Calculated properties

formula & case & functional & remark & initial-state chemical shift of the O 1s binding energy from its mean in the defect-free film [eV] & change in the atom's initial-state O 1s binding energy on introducing the defect [eV] \\
\hline
non-crystalline InGaZnO$_{4}$ & O atom (bonded to 2 In and 1 Ga; 2.85 Å from the defect) at an O vacancy holding two H (charge +2; as one H on metal and a hydroxyl; the missing O was bonded to 1 In, 1 Ga and 1 Zn; nearest metals Ga at 1.8 Å, In at 2.4 Å, Zn at 2.5 Å, Zn at 3.0 Å and Ga at 3.6 Å) & DFT (r2SCAN) & not checked against measurements; a learned potential made the glass; without the cell's charged background, about 0.2 eV higher per unit of positive charge; with the core hole its sign may differ & 0.42 & 0.00 \\